compound; functional; remark; log10 of the rate constant of the forward reaction in s⁻¹ at 200 °C; log10 of the rate constant of the forward reaction in s⁻¹ at 300 °C; log10 of the rate constant of the forward reaction in s⁻¹ at 400 °C; log10 of the site-normalized backward rate constant in s⁻¹ at unit coverages, 300 °C; log10 of the reaction probability per gas-surface collision at 300 °C
the reaction Mo(CH2CHCHCH2)3* → Mo(CH2CHCHCH2)2(CH2CHCHCH)* + H* on Mo(110); harmonic transition-state theory on r2SCAN+rVV10//rev-vdW-DF2; "the same calculation in rev-vdW-DF2 missed its lab check on barriers; the barrier may be far too high, as the path may not begin at the reactant's lowest pose"; -30.8; -23.1; -17.8; -35.1; 0.0